First-principles data

DFT-r2SCAN run on Ca4NF5 [No. 71] finished: VB1–VB2 splitting = 0.26 eV
DFT-r2SCAN run on LaPdScSe3 [No. 11] finished: K/μ = 2.66, longitudinal elastic wave velocity (vl) = 4.06 km/s, shear-wave speed cs = 2.03 km/s, average acoustic velocity = 2.28 km/s, Debye temp. = 239 K, κph,min = 0.56 W/m·K
r2SCAN shifted to the HSE06 gap run on LiEuSiO4 [No. 14] finished: index of refraction for b-polarized light (589 nm) = 1.71, principal index of refraction at λ = 589 nm with vibration direction 25° from c = 1.76, n (λ = 589 nm, E at 48° to a) = 1.78
r2SCAN+SOC run on NbOTe4Cl4 [No. 2] finished: valence-band spin-splitting energy = 0.00 meV, coefficient α of the SOC-induced valence-band spin splitting = 0.00 eV Å, conduction-band spin splitting = 0.00 meV, coefficient α of the linear-in-k spin splitting in the conduction band = 0.00 eV Å
DFT-r2SCAN run on Co3NiGa4 [No. 123] finished: plasma frequency ωp = 4.14 eV, vF,rms = 4.65 ×10⁵ m/s, product of electrical resistivity ρ and carrier mean free path λ = 14.7 ×10⁻¹⁶ Ω m², plasma frequency along the direction where it is lowest = 4.11 eV, maximum plasma energy ħω_p = 4.16 eV, electrical resistivity times electron mean free path (ρ·λ) for transport along the best axis = 14.3 ×10⁻¹⁶ Ω m²
r2SCAN+rVV10 run on elpasolite CLYB finished: average electron effective mass = 1.50 m_0
DFT-r2SCAN run on D019 TiCo3 finished: unsigned quadrupole coupling constant (QCC) of Co = 9.75 MHz, Co NQR frequency ν_NQR (highest line) = 1.92 MHz
r2SCAN+rVV10 run on C20H19Br [No. 7] finished: shortest C–H bond length = 1.08 angstrom, shortest C–C bond length = 1.34 angstrom, shortest C–Br bond length = 1.91 angstrom
DFT-r2SCAN run on Ag6Zn12Al [R-3] finished: E_form = -0.01 eV atom⁻¹
DFT-r2SCAN run on CaRhIrAl2 [P4/nmm] finished: 450 nm reflectance = 56 %, 550 nm reflectance = 59 %, 633 nm reflectance = 59 %, 650 nm reflectance = 60 %
DFT-r2SCAN run on In3Ga3Sn8 [No. 71] finished: average Bader charge of In = 0.18 e, average Bader charge of Ga = -0.06 e, average Bader charge of Sn = -0.04 e
r2SCAN+U run on BaCu(SO4)2 [No. 2] finished: E_form = -1.91 eV atom⁻¹
DFT-r2SCAN run on CoPd4Pt4 [I4/mmm] finished: cell volume per atom = 14.8 A^3/atom
r2SCAN+rVV10 shifted to the HSE06 gap run on LiTl2TbCl6 [No. 14] finished: static index of refraction (electronic only) = 1.92, optical permittivity ε_opt = 3.69, index of refraction at 589 nm = 1.97, zero-frequency electronic birefringence Δn(0) = 0.008, refractive-index anisotropy at 589 nm = 0.009, Abbe number = 28
r2SCAN+rVV10 run on C14H9BrOS [No. 4] finished: average Bader charge of C = 0.03 e, average Bader charge of H = 0.08 e, average Bader charge of O = -1.11 e, average Bader charge of S = 0.09 e, average Bader charge of Br = -0.10 e
DFT-r2SCAN run on terbium tetraboride [No. 127] finished: λ_dip (reflectance) = 520 nm, reflectance at the dip = 30 %